First-principles data

A Ga atom (with a share of the trapped electrons; neighbours O at 1.86, 1.88 and 1.89 Å; nearest metal In at 2.74 Å; 1.31 Å from the defect) at an O vacancy with one H 3.6 Å away (charge -1; as H on metal; the missing O was bonded to 3 In and 1 Ga; the metals nearest to the vacant site are Ga at 1.3 Å, In at 1.7 Å, In at 2.6 Å, In at 2.6 Å and In at 3.7 Å) in indium gallium oxide (amorphous, 3 In per 1 Ga) was studied in r²SCAN (remark: a learned potential made the glass; metals trap two of the electrons, and in HSE06 such forms are almost never as stable as charge +1), where its gain of s electrons in the atom's sphere (relative to the same atom without the defect) equals 0.06.

A Ga atom (with a share of the trapped electrons; neighbours O at 1.88, 1.95, 2.03 and 2.09 Å; nearest metal Ga at 2.41 Å; 2.56 Å from the defect) at interstitial H (charge -1; as a hydroxyl; nearest metals Ga at 2.4 Å, Ga at 2.6 Å, Ga at 2.7 Å, Zn at 3.0 Å and Ga at 3.2 Å) in amorphous Ga-Zn oxide (Ga:Zn = 5:1) was studied in r²SCAN (remark: a learned potential made the glass; metals trap two of the electrons), where its gain of s electrons in the atom's sphere (relative to the same atom without the defect) equals 0.05.

A Ga atom (with a share of the trapped electrons; neighbours O at 1.86, 1.90 and 1.92 Å; nearest metal In at 2.66 Å; 1.82 Å from the defect) at an O vacancy (charge 0; the missing O was bonded to 2 In and 1 Ga; nearest metals In at 1.4 Å, Ga at 1.8 Å, In at 2.9 Å, In at 3.3 Å and Zn at 3.5 Å) in amorphous In-Ga-Zn oxide (In:Ga:Zn = 3:1:1) was studied in r²SCAN (remark: a learned potential made the glass; includes a lasting rearrangement of the glass), where its gain of s electrons in the atom's sphere (relative to the same atom without the defect) equals 0.06.

A Zn atom (with a share of the trapped electrons; neighbours O at 1.98, 2.02 and 2.09 Å; nearest metal Ga at 2.37 Å; 3.27 Å from the defect) at interstitial H (charge -1; as a hydroxyl; nearest metals Ga at 2.4 Å, Ga at 2.4 Å, Ga at 2.6 Å, Ga at 2.9 Å and Ga at 3.0 Å) in amorphous Ga-Zn oxide (Ga:Zn = 2:1) was studied in r²SCAN (remark: a learned potential made the glass; metals trap two of the electrons; includes a lasting rearrangement of the glass), where its gain of s electrons in the atom's sphere (relative to the same atom without the defect) equals 0.08.